First-principles data

Task: estimate the PET-MAD-S 1.6 (machine-learned potential) result for Cs4LiAgBi2 [Amm2, No. 38] (SL with (m, n) = (2, 2)).
Answer: shear modulus (Hill average) 5.61 GPa, Young's modulus (Hill average) 14.54 GPa, Poisson's ratio (Hill average) 0.296, longitudinal speed of sound in a polycrystal 1.976 km/s, transverse speed of sound in a polycrystal 1.064 km/s and elastic Debye temperature 99.73 K

Task: estimate the LDA (VWN) result for Y2Fe2CuNi6Pt [P-6m2, No. 187] (SL with (m, n) = (1, 1)).
Answer: density of states within about 0.4 eV of the Fermi level 1.004 states/eV per atom, spin polarisation near the Fermi level -37.44 % and largest spin moment on one atom 2.494 μB

In the lab, AlN (P63mc) shows a band gap of 6.2 eV (wurtzite, 300 K, direct).
Q: What does GW (G0W0 from PBE) give for wurtzite AlN [P63mc]?
A: The theoretical band gap is 5.50 eV.

Q: What does r2SCAN+rVV10 give for a 2D sheet of WSeTe (remark: doubtful)?
A: The electron affinity is 3.94 eV.